Simulation summary

| formula | space group | system | method | remark | result |
|---|---|---|---|---|---|
| Cu2NiO3 | Pmmn | (100) surface, 3.9 Å film | DFT (PBEsol) | not the ground state | N(E) within ~0.2 eV of EF 0.752 states/eV per atom; spin polarization near the Fermi level 21.54 %; max. atomic spin moment ms 0.917 Bohr magnetons |
| Mg3La3PdIn2 | P-62m, No. 189 | - | r2SCAN meta-GGA | - | N(E) within ~0.2 eV of EF 0.840 states/eV per atom |